* KIn2GaI4 in P2/m: DFT-r2SCAN modulus of rigidity (Hill average) 6.34 GPa, Hill Young's modulus E_H 16.72 GPa, Hill-averaged Poisson ratio 0.318, polycrystalline P-wave velocity 2.370 km s⁻¹, speed of sound (shear waves, polycrystal) 1.224 km s⁻¹